* tetragonal SnGe9Si2 in P-4m2, Sb atom occupying a Sn lattice site, 1 in 4: PET-OMAD-S (machine-learned potential) ΔE_sub 0.40 eV